Computed values

According to r2SCAN meta-GGA, P at a vacancy trap on the Co sublattice of cobalt aluminide in Pm-3m (P coordinated by 8 Al and 6 Co, vacancy formation energy included, P from PH3 releasing H2, removed Co referenced to elemental Co) (remark: not checked against measurements; run without spin, though r2SCAN would give the crystal moments) has a solution energy (without zero-point energy) of 2.73 eV and a solution energy (with zero-point energy) of 2.53 eV.
According to PBEsol on rescaled r2SCAN geometries, C trapped at a vacancy of N in TiAlN2 in I41/amd (C next to 3 Al and 3 Ti, including the vacancy's formation, C taken from diamond, removed N referred to the pure element) (remark: not checked against measurements) has a solution energy (without zero-point energy) of 2.35 eV.
According to optB86b-vdW on r2SCAN geometries, Re on Rh's site in RhSi in Pnma (rich limits set by the pure elements or spontaneous vacancies, ignoring other compounds) (remark: not checked against measurements) has a solution energy (Rh-rich, Re from bulk Re) of 1.59 eV and a solution energy (Si-rich, Re from bulk Re) of 0.02 eV.
According to PBEsol on r2SCAN geometries, Cd_C in titanium carbide in Fm-3m (remark: not checked against measurements) has a solution energy (against bulk Cd and diamond) of 5.47 eV.